Computed values

formula, symmetry, theory, result
Ag2AlSn3Ge3, "Pmma, No. 51", r2SCAN, density 6.07 g/cm³; states at Fermi level 0.14 per eV per atom
Ti3MoN5, C2/m, r2SCAN, density 5.60 g/cm³; cohesive energy 6.32 eV/atom; states at Fermi level 0.15 per eV per atom
CdTeO2F2, "P2/c, No. 13", r2SCAN, density 5.19 g/cm³; cohesive energy 3.52 eV/atom
BaHfSnTe5, "P-1, No. 2", r2SCAN, density 6.08 g/cm³; energy above competing phases 61 meV/atom; cohesive energy 3.81 eV/atom
W7Ge, "Im-3m, No. 229", r2SCAN, density 17.97 g/cm³; energy above competing phases 244 meV/atom; cohesive energy 7.21 eV/atom; states at Fermi level 0.64 per eV per atom
V2Tc8Mn6Ru8AlSi7, Fm-3m, r2SCAN, density 9.05 g/cm³; energy above competing phases -1 meV/atom; cohesive energy 5.71 eV/atom; states at Fermi level 0.29 per eV per atom
CdCr2Te2, "P-4m2, No. 115", r2SCAN, density 5.59 g/cm³; energy above competing phases 280 meV/atom; cohesive energy 2.63 eV/atom; states at Fermi level 0.25 per eV per atom
ScSe2, "C2/m, No. 12", r2SCAN, density 4.59 g/cm³; energy above competing phases 58 meV/atom; cohesive energy 4.61 eV/atom